DFT results

We ran B2GP-PLYP-D3(BJ)//ωB97X-D3(BJ) on gaseous VOF2 (name: difluorooxovanadium) (remark: not checked against measurements) and found that its VIE is 10.08 eV, its adiabatic ionization energy is 9.84 eV, its electron affinity (vertical) is 1.47 eV and its adiabatic electron affinity EA_ad is 1.95 eV.

We ran rev-vdW-DF2 on AlH₂(CH₃)* → AlH(CH₃)* + H* on the Al-terminated RuAl(100) surface (remark: this method missed its lab check; the saddle has no imaginary mode on a rigid slab) and found that its barrier height from the adsorbed reactant to the transition state is 1.15 eV and its ETS − E(gas-phase reactant) is -1.27 eV.

When an O atom (bonded to C and Al, and to Si of the surface) of intact adsorbed AlMe2(OiPr) on adsorbate-free (111) surface of CoSi₂ with Si/Co/Si as its top three atomic layers (0.91 nm⁻² coverage) is calculated with r2SCAN on r2SCAN+rVV10 geometries (remark: at best metastable, as a reacted form is lower), the Bader atomic charge q(O) in the electronic ground state is -1.47 e, the final-state Bader charge of O, including the core-hole charge is -0.90 e and the Bader electrons gained by the adsorbate upon core-hole creation (overestimates the charge transfer) is 0.37.

When an O atom (bonded to 2 In and 1 Ga; to 2 In and 2 Ga without the defect; 2.84 Å from the defect) at an O vacancy holding two H (charge 0; as two H on metals; the missing O was bonded to 1 In and 2 Ga; nearest metals Ga at 1.9 Å, In at 2.4 Å, In at 3.1 Å, Ga at 3.3 Å and Ga at 3.4 Å) in amorphous ternary oxide containing indium and gallium in a mole ratio of 1 to 2 is calculated with r²SCAN (remark: such values missed their lab check; a learned potential made the glass; includes a lasting rearrangement of the glass), the ¹⁷O C_Q is 5.85 MHz and the asymmetry parameter η of the electric field gradient tensor is 0.48.

When the reaction H2(g) → H* + H* (dissociative adsorption; H goes to the Al rest atom and H to the Al adatom) at an adatom and the nearest rest atom (bare Al and bare Al) on clean AlN(0001)-(2×2) surface with Al adatoms (periodic cell with a 1.00 nm² cross section) is calculated with transition-state theory on rev-vdW-DF2//r2SCAN+rVV10 (remark: r2SCAN+rVV10 missed its lab check on barriers), the base-10 logarithm of the forward reaction rate (s⁻¹ per vacant site) for the gaseous reactant at 1 Torr and 1100 °C is 4.3, the base-10 logarithm of the forward reaction rate (s⁻¹ per vacant site) for the gaseous reactant at 1 Torr and 1350 °C is 4.3 and the base-10 logarithm of the forward reaction rate (s⁻¹ per vacant site) for the gaseous reactant at 1 Torr and 1600 °C is 4.3.

We ran PBE0-D3(BJ) on gaseous GaH2F and found that its molecular dipole moment is 2.35 D, its ε_HOMO is -9.00 eV, its theoretical HOMO-LUMO energy gap is 7.35 eV, its ZPVE is 39.8 kJ/mol, its S° at T = 298 K is 253 J/(mol K) and its wavenumber of the strongest IR-active mode in the harmonic approximation is 2047 cm-1.

When a periodically ordered alloy containing 1 Be_Si per 16 Si lattice sites in Si (Fd3̄m) (charge-neutral Si₁₅Be cell with F4̄3m symmetry, sheared on the (111) plane in the [112̄] direction, remaining stresses relaxed to zero) is calculated with RPBE, the Cauchy shear stress at 1.4% shear strain is 0.49 GPa, the Cauchy shear stress at 3.5% shear strain is 1.14 GPa, the Cauchy shear stress at 7% shear strain is 2.31 GPa, the Cauchy shear stress at 10.5% shear strain is 3.43 GPa, the Cauchy shear stress at 14% shear strain is 4.56 GPa and the Cauchy shear stress at 17.5% shear strain is 5.54 GPa.

When monoclinic P21/c HfO₂ with 3.12% cation-site Ca doping and 1.56% of O sites vacant for charge compensation (+2% biaxial strain relative to the polar phase's (111) plane, lowest-energy orientation for this phase, one Hf₃₁CaO₆₃ SQS cell) is calculated with HSE06 on r2SCAN+rVV10 geometries (remark: not checked against measurements), the relative energy (polar Pca2_1 film = 0) is 1.2 meV per formula unit.

When the reaction Hf(NEtMe)4 → C12H31HfN4* + H* (by C-H scission; Hf(NEtMe)4 = tetrakis(ethylmethylamido)hafnium) at a full inhibitor layer of acetic acid (bound by AcOH → C2H3O2* + ½ H2; 6.7 per nm²), less one molecule per cell, on Cu(111) (clean surface) (lateral cell area: 1.48 nm²) is calculated with optB88-vdW//r2SCAN+rVV10 (remark: not checked against measurements; an unconfirmed saddle; the inhibitors move aside, over an unknown barrier), the transition-state level, with the zero of energy at the separated reactants is 0.53 eV, the activation barrier from the adsorbed state is 1.51 eV and the change in transition-state energy due to the inhibitor (inhibited − uninhibited, most favorable site on each) is 1.45 eV.

When the reaction O-H* + HfCl4 → O-HfCl3* + HCl at a full inhibitor layer of 3-hexyne (bound by hexyne + H* → C6H11*; 2.5 per nm²) on amorphous HfO₂ with 6.7 OH per 100 Å² of surface (A = 1.19 nm², P = 10 Pa) is calculated with transition-state theory on r2SCAN+rVV10 (remark: not checked against measurements; includes a rearrangement of the surface; one patch of a glass that a learned potential made; with estimated vibrations), the log10 k in s⁻¹ for the product desorption step at 250 °C is 12.9 and the log10 γ (γ = reaction probability per collision) at 250 °C is -1.0.

When the reaction MoH2Cp2* → MoH2(cyclo[CCHCHCHCH])(Cp)* + H* on Si-terminated tetragonal MoSi2(112) is calculated with harmonic transition-state theory on rev-vdW-DF2 (remark: this method missed its lab check on barriers; the surface itself rearranges; the barrier may be too low, as DFT didn't follow the whole path; a much lower path may exist), the log10(k1/s⁻¹), forward step, T = 200 °C is 0.2, the log10(k1/s⁻¹), forward step, T = 300 °C is 2.4, the log10(k1/s⁻¹), forward step, T = 400 °C is 3.9, the log10 kb (s⁻¹ per site, unit coverages) at 300 °C is -7.7 and the base-10 logarithm of the reactive sticking coefficient at 300 °C is -3.8.

When a substitutional Mn impurity at the Ga site in wurtzite GaN (charge state -1, 5 unpaired electrons) is calculated with PBEsol, the minimum principal value of the onsite force-constant tensor Φii of the manganese atom is 11.1 eV/Å², the Mn self-force constant in the principal direction of intermediate stiffness is 11.1 eV/Å² and the on-site IFC of Mn (stiffest axis) is 11.5 eV/Å².

When an O atom (bonded to 1 In, 1 Ga and 2 Zn; 3.95 Å from the defect) at interstitial H (charge -1; as a hydroxyl; nearest metals In at 2.5 Å, In at 2.6 Å, Zn at 2.6 Å, Zn at 2.8 Å and In at 2.9 Å) in amorphous In-Ga-Zn-O (In:Ga:Zn = 1:1:2) is calculated with r²SCAN (remark: not checked against measurements; a learned potential made the glass; metals trap two of the electrons, and in HSE06 such forms are almost never as stable as charge +1; without the cell's charged background, about 0.2 eV higher per unit of positive charge; with the core hole its sign may differ), the initial-state chemical shift of the O 1s binding energy from its mean in the defect-free film is -0.59 eV and the ΔEB(O 1s, initial state) with respect to the same site in the defect-free cell is -0.06 eV.

We ran harmonic transition-state theory on RPBE//rev-vdW-DF2 on the reaction Al(EtCp)Cl2* → Al(EtCp)Cl* + Cl* on Al/Co-terminated CoAl(110) and found that its log10(k1/s⁻¹), forward step, T = 200 °C is 11.5, its log10(k1/s⁻¹), forward step, T = 300 °C is 11.7, its log10(k1/s⁻¹), forward step, T = 400 °C is 11.8, its log10 kb (s⁻¹ per site, unit coverages) at 300 °C is 9.8 and its base-10 logarithm of the reactive sticking coefficient at 300 °C is 0.0.

We ran r²SCAN on an O atom (bonded to 3 In and 1 Zn; 2.72 Å from the defect) at an O vacancy holding one H (charge +1; as H on metal; the missing O was bonded to 2 In and 2 Zn; nearest metals Zn at 2.0 Å, Zn at 2.0 Å, In at 2.1 Å, Zn at 3.2 Å and Ga at 3.3 Å) in amorphous InGaZnO₄ cooled from the melt at 270 K/ps (remark: not checked against measurements; a learned potential made the glass; includes a lasting rearrangement of the glass; without the cell's charged background, about 0.2 eV higher per unit of positive charge; with the core hole its sign may differ) and found that its initial-state chemical shift of the O 1s binding energy from its mean in the defect-free film is 0.39 eV and its ΔEB(O 1s, initial state) with respect to the same site in the defect-free cell is 0.10 eV.

When a C monovacancy complexed with a substitutional Mg impurity at the Si site in 4H-SiC (4H polytype, charge +1, spin 1/2, on the hexagonal site of Si and the quasi-cubic site of C, about C1 symmetry, nucleus: Si with 4 C at 1.85 to 1.89 Å, 1.85 Å from the atom with the most spin, mean of 2 alike) is calculated with HSE06, the ∫(ρ↑ − ρ↓) dV over the atom's Voronoi cell is 0.006 electrons, the s-orbital spin population in the atom's PAW sphere is -0.003 electrons, the net p-electron spin within the atom's projector augmented-wave sphere is -0.005 electrons and the integrated d spin density inside the atomic PAW sphere is 0.009 electrons.

When the gas-phase abstraction Co(tmeda)Cl2 + H → Co(CH3N(CH2)CH2CH2N(CH3)CH3)Cl2 + H2 (tmeda: tetramethylethylenediamine) is calculated with transition-state theory with Eckart tunneling on PW6B95-D3(BJ)//ωB97X-D3(BJ) (remark: not checked against measurements; spin-contaminated), the log10 k at 100 °C (high-pressure limit, k in cm³ molecule⁻¹ s⁻¹) is -18.4, the log10 k at 200 °C (high-pressure limit, k in cm³ molecule⁻¹ s⁻¹) is -17.1, the log10 k at 300 °C (high-pressure limit, k in cm³ molecule⁻¹ s⁻¹) is -16.3 and the log10 k at 400 °C (high-pressure limit, k in cm³ molecule⁻¹ s⁻¹) is -15.6.

When an m-Hf₀.₅Zr₀.₅O₂ (1̄01) slab in vacuum (P21/c, 8 cation layers) (Hf and Zr alternating plane by plane, 3 surface O swapped one-for-one for NH on each side of a cell of area 35 Å²) is calculated with r2SCAN+rVV10 (remark: not checked against measurements), the average Bader charge per cation in cation layer 1 from each surface, both sides averaged is 2.54 e, the average Bader charge per cation in cation layer 2 from each surface, both sides averaged is 2.59 e, the average Bader charge per cation in cation layer 3 from each surface, both sides averaged is 2.65 e and the average Bader charge per cation in cation layer 4 from each surface, both sides averaged is 2.67 e.

We ran PBEsol ΔSCF on r2SCAN+rVV10 geometries on a C atom (in C8H10O2Ru; bonded to 2 H, C and Ru; one of 2 alike) of the adsorbed product of the step Ru(dmbd)(CO)3 → Ru(dmbd)(CO)2* + CO* (dmbd = 2,3-dimethylbutadiene) on bare Pt(111) slab (0.94 nm⁻² coverage) (remark: its lab check passed, but had no case like this; the program warned about the relaxation's electronic state; the product may have lower forms) and found that its C 1s core-level binding energy relative to EF (calibrated against one experimental peak) is 283.41 eV.

When the gas-phase oxidative addition Rh(C2H4)(acac) + Si2H6 → Rh(C2H4)(SiH3)2(acac) (acac: acetylacetonate) is calculated with transition-state theory with Eckart tunneling on ωB97M-V//ωB97X-D3(BJ) (remark: this method missed its lab check on rates; in ωB97M-V at 300 °C it's limited by collisions, so only an upper bound; overstated, as the saddle lies below the reactants; may be far slower at low pressure), the base-10 logarithm of the high-pressure-limit probability of reaction per collision at 100 °C is 0.0, the base-10 logarithm of the high-pressure-limit probability of reaction per collision at 200 °C is 0.0, the base-10 logarithm of the high-pressure-limit probability of reaction per collision at 300 °C is 0.0 and the base-10 logarithm of the high-pressure-limit probability of reaction per collision at 400 °C is 0.0.

We ran HSE06 on Nb on Si's site in α-quartz SiO2 (P3221) (charge 0, spin 1/2, about C2 symmetry, nucleus: Si with 4 O at 1.61 Å, 3.22 Å from the atom with the most spin, mean of 2 alike) and found that its ∫(ρ↑ − ρ↓) dV over the atom's Voronoi cell is 0.002 electrons, its net p-electron spin within the atom's projector augmented-wave sphere is 0.001 electrons and its integrated d spin density inside the atomic PAW sphere is 0.001 electrons.

When the etch step CCl4(g) → CCl3 (on 1 Ge) + Cl (on 1 Ge) (CCl4 breaking its C-Cl bond) on bare Ge(100), with buckled dimers (p(2×2)) (1.28 nm² cell) is calculated with r2SCAN+rVV10, the r(Cl-C) at the TS, bond broken is 2.28 Å and the lower bound on ν‡, the imaginary frequency at the saddle point is 224 cm-1.

When the Si interstitial in rutile MgF₂ is calculated with r2SCAN with HSE06 band edges (remark: a lower state may be missing), the max. stable charge state q is 4 e.

We ran HSE06 on r2SCAN geometries on an O atom (bonded to 3 In and 1 Ga; 2.64 Å from the defect) at interstitial H (charge -1; as a hydroxyl; nearest metals Ga at 2.3 Å, In at 2.5 Å, In at 2.7 Å, In at 2.7 Å and In at 2.9 Å) in amorphous In-Ga oxide (In:Ga = 1:1) (remark: such values missed their lab check; a learned potential made the glass; metals trap two of the electrons, and in HSE06 such forms are almost never as stable as charge +1) and found that its ¹⁷O C_Q is -2.77 MHz.